First-principles data

1. SnTiS2Se2 (P3m1), under biaxial strain of +0.5% in the (0001) plane: B3LYP (remark: doubtful: the step to a band edge, which was taken from another method's bands, may not hold here) computed smallest direct gap 1.447 eV